an O vacancy with added F near the interface of amorphous HfO2 on amorphous SiO2, 0.3 Å into the amorphous HfO2 from interface 1 | HISS (remark: one site in one model; a metastable level in HSE06; the same calculation in HSE06 missed its lab check) | thermodynamic transition level ε(0/-1) relative to the valence band maximum of amorphous HfO₂ 3.04 eV
H_i near the a-HfO₂/a-Al₂O₃ interface, z = 4.5 Å into a-HfO₂ (z = 0 at interface 2), nearest bonded atoms 1 O at q = +1 and 2 Hf at q = -1 | HSE06 (remark: one site in one model; not converged with the cell's size; this method missed its lab check) | thermodynamic transition level ε(+1/-1) relative to the valence band maximum of amorphous HfO₂ 3.44 eV | (+1/-1) charge transition level below the CBM of amorphous HfO₂ 2.11 eV | thermodynamic transition level ε(+1/-1) relative to the valence band maximum of amorphous Al₂O₃ 3.18 eV | (+1/-1) charge transition level below the CBM of amorphous Al₂O₃ 2.26 eV